Simulation summary

When Ag3Si (Pmm2) is calculated with HISS, the computed bandgap is 0.00 eV.

We ran PBEsol on delafossite PtCoO2 (+3% equibiaxial strain in (10-10), other strain components zero) (remark: doubtful: the average over energy may be far from the value at the Fermi level itself, and can even change the other way) and found that its DOS near EF (about ±0.2 eV) is 0.263 states/eV per atom.

We ran HSE06 on HfWSi (P4/nmm) and found that its DOS near EF (about ±0.4 eV) is 0.447 states/eV per atom and its highest Γ-point phonon frequency of the simulation cell is 377.1 cm-1.

When La6InAgZn4 (I4/mmm) (-1.2% uniaxial strain along [001]) is calculated with r2SCAN, the computed bandgap is 0.00 eV.

When MoRuHg (I4mm) is calculated with optB88-vdW, the DOS near EF (about ±0.2 eV) is 0.787 states/eV per atom and the Fermi velocity averaged over the Fermi surface is 3.864 10⁵ m/s.

We ran HSE06+D3 on ordered AlSCl0.5Br0.5 (Cm) (+1.2% biaxial strain parallel to (010)) and found that its lowest zone-center optical phonon frequency (negative if imaginary) is 50.44 cm-1.

We ran HSE06 on PdPt5Fe2 (I4/mmm) (remark: not the ground state) and found that its magnetic moment per atom is 1.31 μ_B/atom.

When Ba3SnS4O (R3m) is calculated with PBEsol, the ε(0) is 11.8.

We ran PBEsol on GaAlPN (Pmm2) and found that its K0 is 121 GPa.

We ran PBEsol on Li2CdSnBr6 (R3) (+0.75% biaxial strain parallel to (10-10)) and found that its lowest zone-center optical phonon frequency (negative if imaginary) is 50.98 cm-1.

When Hg3STe2 (Cc) is calculated with Stillinger-Weber (force field), the G_VRH is 16.30 GPa, the Young's modulus (Voigt–Reuss–Hill average) is 44.01 GPa, the highest Γ-point phonon frequency of the simulation cell is 331.0 cm-1, the ν_VRH is 0.350, the isotropic aggregate VP is 2.959 km s⁻¹ and the transverse wave speed cT in a polycrystalline solid is 1.422 km s⁻¹.

When BaAu2TiTe4 (I222) is calculated with r2SCAN, the D_calc is 6.655 g/cm^3, the mean nearest-neighbor separation is 2.753 Å, the unit-cell parameter a is 6.918 Å, the length of lattice vector b is 8.742 Å, the unit-cell edge length c is 8.990 Å and the mean Ti-site bond distance (CN = 4) is 2.642 Å.

We ran r2SCAN on WCo5 (P-62m) and found that its D_calc is 11.70 g/cm^3, its mean nearest-neighbor separation is 2.486 Å, its unit-cell parameter a is 4.378 Å, its unit-cell edge length c is 4.092 Å and its mean W-site bond distance (CN = 12) is 2.542 Å.

We ran r2SCAN on Cs2AlBr5 (P4/mmm) (remark: doubtful) and found that its hole effective mass mh* harmonically averaged over directions is 1.315 m₀.

When ZrSi2O6 (C2/m) is calculated with PBEsol, the Debye temperature ΘD from the average sound velocity is 804.9 K.

When MgHg2Te3 (Cmc2_1) is calculated with r²SCAN+D4, the CBM effective mass is 0.08 m₀.

We ran MGGAC on HfVP (P-62m) and found that its DOS near EF (about ±0.2 eV) is 0.298 states/eV per atom, its DOS spin polarization near EF is -27.10 % and its largest atomic spin magnetic moment is 1.380 μ_B.

We ran r2SCAN on CuAl2-type Ta2Ni (I4/mcm) and found that its DOS near EF (about ±0.2 eV) is 0.873 states/eV per atom.

When Pd2AgZn (Fm-3m) is calculated with BEEF-vdW, the V/N is 16.0 Å^3/atom.

We ran PBEsol on SrPdP (P6_3/mmc) and found that its K0 is 83 GPa.

We ran r2SCAN on Ba2BeAs2 (Cmc2_1) and found that its D_calc is 4.671 g/cm^3, its mean nearest-neighbor separation is 2.678 Å, its unit-cell parameter a is 4.224 Å, its length of lattice vector b is 18.39 Å, its unit-cell edge length c is 7.934 Å and its mean interatomic distance between barium and its 8 nearest neighbouring atoms is 3.387 Å.

We ran TASK on A7 Sb (sheared by +1.12% between the [1-100] and [0001] axes) and found that its computed bandgap is 0.00 eV. As measured, unstrained Sb (amorphous) has a band gap of 0.1 eV.

When Be2GeSiAs4 (I-4) is calculated with BLYP, the CBM effective mass is 0.32 m₀.

When cuprite Cu2O (+2.25% [111] uniaxial strain, lateral dimensions fixed) is calculated with optB88-vdW, the computed min. direct gap is 0.445 eV. In the lab, unstrained Cu2O (Pn-3m) shows a band gap of 2.1 eV (direct).

When Zr3SSeTe4 (P3m1) is calculated with r²SCAN+rVV10, the DOS near EF (about ±0.2 eV) is 0.151 states/eV per atom, the G_VRH is 20.39 GPa, the Young's modulus (Voigt–Reuss–Hill average) is 49.71 GPa, the elastic constant C11 is 89.73 GPa, the elastic constant C12 is 19.79 GPa and the elastic constant C13 is 10.08 GPa.

We ran PET-OMAD-S (machine-learned potential) on GaBAl4N6 (Cm) and found that its isotropic aggregate VP is 9.987 km s⁻¹, its transverse wave speed cT in a polycrystalline solid is 5.780 km s⁻¹ and its Debye temperature ΘD from the average sound velocity is 893.4 K.

We ran PBEsol on RuSn (P6_3/mmc) and found that its V/N is 19.3 Å^3/atom.

We ran vdW-DF2 on KNaAsH (P3m1) and found that its elastic constant C13 is 3.68 GPa, its elastic constant C33 is 26.89 GPa, its elastic constant C44 is 2.83 GPa, its ν_VRH is 0.304, its isotropic aggregate VP is 3.391 km s⁻¹ and its transverse wave speed cT in a polycrystalline solid is 1.799 km s⁻¹.

When Al6PAs5 (C222) (+0.75% biaxial strain in the (001) plane) is calculated with r2SCAN, the strain energy Es is 0.952 meV atom⁻¹ and the ⟨σ∥⟩ (tension positive) is 0.903 GPa.

When ordered CsCaBr2.5Cl0.5 (Amm2) is calculated with G0W0+BSE, the refractive index at 589 nm including excitonic effects is 1.740.

We ran r2SCAN on TaGeSi (C2/m) (remark: doubtful) and found that its ħω_p (directional average) is 5.699 eV.

We ran GW (G0W0@HSE06) on Cd3Sn3Se5Te (P3m1) and found that its computed bandgap is 1.23 eV.